Simulation summary

[DFT (r2SCAN)] Mg2O(SO4) in I41/amd, no spin: crystallographic density Dx = 3.00 g/cc, cohesive energy = 4.83 eV per atom
[r2SCAN+D4] orthorhombic ZrCl3 (zirconium(III) chloride) in Pmmn, #59: crystallographic density Dx = 3.21 g/cc [measured: ZrCl3 (hexagonal): density = 3 g/cm³]
[GW (G0W0@r2SCAN)] orthorhombic LuSeCl in Pmmn, #59: calculated energy band gap = 3.9 eV
[DFT (r2SCAN)] orthorhombic Gd3SbO7 in Cmcm, #63: net magnetic moment μ = 0.0 μB/atom
[r2SCAN+rVV10] orthorhombic AgAuSe in Pbcm, #57: mean atomic volume = 23 Å³ per atom
[DFT (r2SCAN)] layered perovskite Sr2MoO4: crystallographic density Dx = 5.61 g/cc, energy relative to competing phases = -8 meV/atom, cohesive energy = 5.69 eV per atom, electronic DOS g(EF) = 0.14 per eV per atom
[DFT (r2SCAN)] SrMgVN3 in C2/c: net magnetic moment μ = 0.0 μB/atom
[r2SCAN+rVV10] CrO2H in R-3m: crystallographic density Dx = 4.21 g/cc, cohesive energy = 4.90 eV per atom [measured: CrO2H (bracewellite, Pnma): density = 4.286 g/cm³ (X-ray density)]
[DFT (r2SCAN)] cubic Li2RhPb in F-43m, #216: mean atomic volume = 16 Å³ per atom
[DFT-PBE] cubic NbIrSn in F-43m, #216: crystallographic density Dx = 11.07 g/cc, energy relative to competing phases = -151 meV/atom, cohesive energy = 6.36 eV per atom
[hybrid DFT (HSE06)] orthorhombic LiNi3O4 in Cmmm, #65: bandgap calculated with the HSE06 hybrid functional = 1.42 eV
[DFT-PBE] ζ-V4C3: net magnetic moment μ = 0.0 μB/atom
[r2SCAN+rVV10] hexagonal NdP3O9·3H2O in P-6, #174 (remark: 4f moments left out): net magnetic moment μ = 0.0 μB/atom
[hybrid DFT (HSE06)] orthorhombic CsKHfO3 in Cmcm, #63: calculated smallest direct band-gap energy Eg,dir = 5.16 eV
[r2SCAN+D4] tetragonal CPO2NF2 in I-4, #82: crystallographic density Dx = 2.12 g/cc, energy relative to competing phases = 102 meV/atom
[DFT (r2SCAN)] trigonal Rb3Ag(CN)2 in P-3m1, #164: heat of formation = -0.2 eV per atom
[r2SCAN+U+rVV10] monoclinic PbMn2O4 in P21/m, #11: calculated energy band gap = 1.4 eV
[r2SCAN+U] monoclinic FeMoO4·H2O in C2/c, #15: largest site-resolved magnetic moment = 3.40 μB, saturation magnetic polarisation Js = 0.00 T, min(E_non-FM) − EFM = -6 meV per magnetic atom
[PET-OMat, by classical dynamics at 300 K] monoclinic Sr2CeZrO6 in P21/c, #14, temperature: 2400: linear CTE at room temperature (MD, universal potential) = 11.9 ppm/°C
[HSEsol] rhombohedral LiSbBr6 in R-3, #148: calculated smallest direct band-gap energy Eg,dir = 1.96 eV, crystallographic density Dx = 4.44 g/cc, energy relative to competing phases = 43 meV/atom
[DFT (r2SCAN)] rhombohedral KMnRhS3 in R-3m, #166: net magnetization μ₀M with unconstrained spin directions = 0.00 T, m_net per magnetic atom (spins free to rotate) = 0.00 μB
[DFT (r2SCAN)] Cs3ScO3 in C2/m: mean atomic volume = 25 Å³ per atom
[hybrid DFT (HSE06)] tetragonal Ba5Ca2Th2O11 in I4/mmm, #139: calculated smallest direct band-gap energy Eg,dir = 3.04 eV
[r2SCAN+rVV10] rhombohedral CuGaO3 in R-3, #148: calculated smallest direct band-gap energy Eg,dir = 1.20 eV
[DFT (r2SCAN)] orthorhombic KC2N3 (potassium dicyanamide) in Imm2, #44: crystallographic density Dx = 1.23 g/cc, energy relative to competing phases = 165 meV/atom, cohesive energy = 5.17 eV per atom
[r2SCAN+rVV10] monoclinic EuGdAgS3 in C2/m, #12: mean atomic volume = 23 Å³ per atom
[r2SCAN+rVV10] orthorhombic BaY2S4 in Cmcm, #63 (remark: the crystal is unstable): reaction energy for loss of solid sulfur = 3.25 eV per S atom
[DFT (r2SCAN)] MgAg2Zn in Fm-3m: heat of formation = -0.1 eV per atom
[DFT (r2SCAN)] monoclinic Cs3NiCoO5 in P21/m, #11 (remark: the magnetic order is undecided): largest site-resolved magnetic moment = 2.74 μB, saturation magnetic polarisation Js = 0.05 T, Fermi-level spin polarization magnitude = 56 %, min(E_non-FM) − EFM = -196.5 meV per magnetic atom
[r2SCAN+rVV10] Sn2Mo3O8 in Cm: net magnetic moment μ = 0.0 μB/atom
[DFT (r2SCAN)] tetragonal BeB2S4 in I-4, #82: bulk modulus B0 = 97 GPa
[DFT-PBE] MgZn2-type ZrRe2: net magnetic moment μ = 0.0 μB/atom